Calculated properties

Compound & Space group & Case & Functional & Remark & Result \\
\hline
substitutional C on an O site with added H near the amorphous Al$_{2}$O$_{3}$/amorphous InGaZnO$_{4}$ interface & - & distance from interface 1 into the amorphous InGaZnO$_{4}$: 1.2 Å & HSE06 & one site in one model; includes a wider rearrangement of the stack; not checked against measurements & binding energy E$_{b}$ referenced to an isolated H atom, positive for a bound state, with the defect charge unchanged at +4 1.19 eV; binding energy E$_{b}$ referenced to an isolated H atom, positive for a bound state, with the defect charge unchanged at +3 3.44 eV \\
amorphous InGaZnO$_{4}$ quenched at 270 K/ps & - & In atom (neighbours O at 2.05, 2.06, 2.12, 2.27 and 2.33 Å; nearest metal In at 3.28 Å; 6.58 Å from the defect) at an O vacancy holding one H (charge 0; as H on metal; the missing O was bonded to 2 In and 1 Zn; nearest metals In at 2.0 Å, Zn at 2.1 Å, In at 2.6 Å, Ga at 3.2 Å and Ga at 3.3 Å) & HSE06 on r²SCAN geometries & not checked against measurements; a learned potential made the glass; it may ionize in a larger cell; this method's Ga and In couplings were 30 to 70% too small in two measured radicals; the isotropic part lacks core polarization; this form is never the stable one in HSE06 & ¹¹⁵In hyperfine tensor average (A$_{xx}$ + A$_{yy}$ + A$_{zz}$)/3 304 MHz; weakest principal hyperfine coupling to the indium-115 nucleus 299 MHz; ¹¹⁵In hyperfine interaction along the principal axis of second-strongest coupling 299 MHz; A$_{max}$(¹¹⁵In) (hyperfine principal value of largest magnitude) 314 MHz \\
lone Ti ad-atom on Ru(10$\bar{1}$0) & - & - & transition-state theory on RPBE with PBEsol's prefactor & the same calculation in r2SCAN+rVV10 missed its lab check on barriers; the program warned about an electronic state; the slab's magnetism may be an artefact & hopping rate per path in the easiest direction at 25 °C 8.7e+10 s⁻¹; hopping rate per path in the easiest direction at 100 °C 1.9e+11 s⁻¹ \\
HfSi by thermal ALD from HfBr$_{4}$ (first pulse), SiCl$_{4}$ (second pulse) and H$_{2}$ (third pulse) on the Si-terminated HfSi(210) surface (axes b < c < a) & - & doses: 10 Pa for 2 s then 100 Pa for 10 s then 100 Pa for 10 s, with 5 s purges & a mean-field microkinetic model on optB88-vdW//rev-vdW-DF2 (worse than guessing on published processes) & this model missed its lab check; some by-products' volatility is assumed; no growth of HfSi; that may be false, as this functional puts deposition too far uphill; not yet steady & net growth per cycle (GPC) of Hf at 300 °C 0.00 atoms/nm²; net growth per cycle (GPC) of Si at 300 °C 0.0090 atoms/nm² \\
GeSe$_{2}$ glass & - & reaction Ge-Se + HF → Ge-F + H-Se of one molecule with one Ge-Se bond, mean of representative bonds, n = 3 & r²SCAN+rVV10 & barely checked against measurements; a learned potential made the glass; probably about 0.2 eV too low, to judge by coupled cluster on molecules; a higher saddle may lie on the way & reaction barrier measured from the molecule's most stable state beside the bond 1.32 eV \\
wurtzite AlN & - & cadmium-on-aluminum substitution, charge +1, spin 1, about C1 symmetry, nucleus: Al with 4 N at 1.87 to 1.91 Å, 1.91 Å from the atom with the most spin & HSE06 & the isotropic part lacks core polarization & principal ²⁷Al hyperfine coupling of smallest magnitude -10.3 MHz; principal ²⁷Al hyperfine coupling of second-largest magnitude -11.6 MHz; principal ²⁷Al hyperfine coupling of largest magnitude -11.8 MHz \\
diamond-cubic Ge & Fd-3m & C on Ge's site next to interstitial H, at the measured lattice, charge 0, spin 1/2, about C3v symmetry, nucleus: Ge with 4 Ge at 2.44 to 2.45 Å, 7.74 Å from the atom with the most spin, mean of 3 alike & HSE06 & the isotropic part lacks core polarization & germanium-73 hyperfine tensor eigenvalue closest to zero -3.33 MHz; ⁷³Ge A-tensor principal component (second largest in magnitude) -3.46 MHz; ⁷³Ge A-tensor eigenvalue of largest magnitude -4.60 MHz \\
α-cristobalite SiO2(101) with 4.9 single silanols per nm² & - & C atom (in C6H8Ir; bonded to H, 2 C and Ir; one of 4 alike) of the adsorbed product of the step O-H* + Ir(MeCp)(chd) → O-Ir(chd)* + MeCpH (chd = 1,3-cyclohexadiene), coverage 0.61 per nm² & PBEsol ΔSCF on r²SCAN+rVV10 geometries & its lab check passed, but had no case like this; the product may have lower forms & C 1s binding energy (referenced to the vacuum level of the adsorbate-free surface, calibrated to one measured line) 290.80 eV \\
4H-SiC & - & complex formed by a magnesium-on-silicon substitution and a phosphorus-on-silicon substitution, 4H polytype, charge 0, spin 1/2, on the quasi-cubic site of Si and the quasi-cubic site of Si, about C1 symmetry, nucleus: Si with 4 C at 1.85 to 1.91 Å, 1.85 Å from the atom with the most spin & HSE06 & - & net unpaired spin inside the atomic Voronoi polyhedron 0.003 electrons; s-projected spin magnetization within the atom's PAW sphere -0.003 electrons; atomic p spin population ρ$_{p}$ (PAW sphere) -0.007 electrons; d-projected spin magnetization within the atom's PAW sphere 0.010 electrons \\
unmodified copper (110) & - & ordered monolayer of the thiol C10H5F17S (R-SH → RS* + ½ H2, R = 1H,1H,2H,2H-perfluorodecyl), packing density 2.79 molecules/nm², 1 per supercell & BEEF-vdW on rev-vdW-DF2 geometries & not checked against measurements; without the metal adatoms that real thiolates bind; a thicker slab binds a little more weakly & grafting energy per molecule from the vapour onto the ungrafted surface (favourable when negative) -1.98 eV \\
β-Si3N4(10-10) with 4.5 NH2 and 4.5 NH per nm², after replacing 4.5 NH2 per nm² by Cl & - & 1.32 nm² cell & HSE06//r²SCAN+rVV10 & - & valence band edge of the top half of the slab, referenced to the vacuum level -6.85 eV; CBM of the slab's upper half vs. vacuum -1.27 eV \\
β-Ga$_{2}$O$_{3}$(010), hydroxylated, terminal OH 5.8 nm⁻², bridging OH 5.8 nm⁻² & - & reaction O-H* + Ti(NMe2)4 → O-Ti(NMe2)3* + HNMe2 (first ligand exchange), cell cross-section 1.37 nm² parallel to the surface & HSE06-D3(BJ)//r²SCAN+rVV10 & r2SCAN+rVV10 missed its lab check on barriers; a lower path may exist & activation barrier relative to the adsorbed state 0.11 eV; energy of the transition state above the separated reactants -0.98 eV; activation energy of the reverse reaction starting from the adsorbed products 0.73 eV; overall energy barrier including desorption (largest rise from any state to a later one) 0.27 eV \\
IrSi & Pnma, no. 62 & Pt solute, element-rich limits at μ$_{i}$ = μ$_{i}$(pure element) or where a vacancy formation energy reaches zero, other compounds neglected & RPBE on r²SCAN geometries & the same calculation in r2SCAN missed its lab check; this route is in doubt & equilibrium activation energy Q for diffusion via Ir vacancies in the Ir-rich limit, measured from its lowest-energy site 4.39 eV; Ir-rich equilibrium activation enthalpy of diffusion via V_Si, with its most stable site as the zero of energy 3.88 eV; Si-rich equilibrium activation enthalpy of diffusion via V_Ir, with its most stable site as the zero of energy 3.06 eV; equilibrium activation energy Q for diffusion via Si vacancies in the Si-rich limit, measured from its lowest-energy site 7.86 eV \\
a Si vacancy near the interface of Si4O5N2 on Si(001) & - & 7.7 Å into the Si from interface 1, at a site bonded to 4 Si & r²SCAN & one site in one model; one charge is only metastable; a nearby site is lower; a lower state of another sort isn't counted; the same calculation in HSE06 missed its lab check & Fermi energy relative to the Si VBM at which charge states +2 and +1 are equally stable -0.32 eV \\
Ni2Si & Pnma & Pd on Si's site, rich limits set by the pure elements or spontaneous vacancies, ignoring other compounds & optB86b-vdW on r²SCAN geometries & not checked against measurements & heat of solution of bulk palladium at the Ni-rich limit 0.13 eV; heat of solution of bulk palladium at the Si-rich limit 1.74 eV \\
O$_{3}$ on EtCp-precovered Ir(111) (1.2 EtCp/nm²) & - & 1.61 nm² of surface per periodic cell & rev-vdW-DF2 & an adsorbed state may be short-lived; it may split as it lands & minimum bond length from adsorbed-species oxygen to surface iridium 2.00 Å; longest O-O bond length in the adsorbate 1.45 Å \\
hydroxylated monoclinic-phase HfO$_{2}$($\bar{1}$11) at 2.3 terminal plus 2.3 bridging OH per nm² & - & reaction O-H* + O-Mg(OH)* → (O)2Mg* + H2O (condensation; following O-H* + MgCp2 → O-Mg(C5H5)* + CpH and then O-Mg(C5H5)* + H2O → O-Mg(OH)* + CpH; the grafted Mg is bonded to two O and one OH of the surface), calculated in a cell of 1.31 square nanometers & r²SCAN+rVV10 & - & E$_{HOMO}$ − E$_{vac}$ of the slab before the reaction step -6.55 eV; slab LUMO energy relative to vacuum before the reaction step -1.73 eV; change in outward electric dipole moment per cell on forming the activated complex from the unreacted surface -0.24 e Å \\
O on N's site near the interface of Al2SiO5 on GaN(0001) & - & 4.1 Å into the GaN from interface 1, the Ga face, (0001), of GaN against Al2SiO5 & HSE06 & one site in one model; shallow levels aren't counted & charge state stable throughout the band gap of GaN 1 e \\
Ti(0001) (clean surface) & - & surface Ti atom (bonded to 9 Ti, and to C and Co of the adsorbate; 0.2 Å above the adsorbate-free surface's top heavy atom) beside the adsorbed product of the step CoCp(CO)2 → Co(C5H5)(CO)* + CO*, adsorbed at an areal density of 0.84/nm² & r²SCAN on r²SCAN+rVV10 geometries & the product may have lower forms & Bader effective charge of titanium in the ground state 0.27 e; Bader atomic charge q(Ti) in the core-hole final state, hole charge counted -0.31 e \\
N$_{2}$(ads) on Mo(110) with an initial acetylacetonate coverage of 2.3 per nm² & - & 1.75 nm² cell, acac: acetylacetonate & rev-vdW-DF2 & the layer rearranges into a higher form than its reference, and a lower one may exist; the layer has a lower arrangement that the search missed & minimum bond length from adsorbed-species nitrogen to surface molybdenum 2.02 Å; nitrogen–nitrogen bond length in the adsorbate 1.32 Å \\
zinc-blende InP & F-43m & Fe on In's site, charge -1, spin 2, about D2d symmetry, nucleus: In with 4 P at 2.54 to 2.57 Å, 4.12 Å from the atom with the most spin, mean of 4 alike & PBEsol on HSE06 geometries & a mean over unlike nuclei or directions; another electronic state than HSE06's; the isotropic part lacks core polarization & ¹¹⁵In isotropic hyperfine constant 10.2 MHz; ¹¹⁵In dipolar hyperfine coupling T (A∥ = A$_{iso}$ + 2T) 0.98 MHz \\
Al$_{2}$O$_{3}$(1$\bar{1}$02) (α phase, clean surface) & - & ordered monolayer of the sulfonic acid C12H26O3S (R-SO3H → RSO3* + H*, R = dodecyl, H* on a surface anion), packing density 4.11 molecules/nm², 1 per supercell & r²SCAN+rVV10 on rev-vdW-DF2 geometries & this kind of calculation missed its lab check; such changes were mostly too negative & work function shift ΔΦ on coating (vacuum-level step, excluding band bending) -1.16 eV \\
wurtzite AlN co-doped with Mg (8.33% of cation sites) and Hf (8.33% of cation sites) & - & (0001) thin film, in-plane biaxial strain +1%, one Al$_{40}$Mg$_{4}$Hf$_{4}$N$_{48}$ quasirandom supercell, homogeneous ferroelectric switching along the path through the planar h-BN-like configuration & r²SCAN+rVV10 & this method missed its lab check; real films switch at far lower fields & intrinsic switching field from the maximum slope of the energy path, forward 25.3 MV/cm; backward intrinsic coercive field (maximum-slope estimate from the switching path) 24.7 MV/cm \\
zinc-blende GaP & - & complex formed by an arsenic-on-phosphorus substitution and a missing phosphorus atom, in the lowest-energy configuration along its migration path & r²SCAN & not checked against measurements & minimum principal component of the elastic dipole tensor, charge state +1, Fermi level at the valence band maximum (positive for expansion) -7.1 eV; middle of the three eigenvalues of the elastic dipole P, charge state q = +1, Fermi level pinned at the VBM, P > 0 for expansion 1.4 eV; largest principal value of the elastic dipole tensor in charge state +1 with the Fermi level at the VBM (positive for lattice expansion) 2.9 eV \\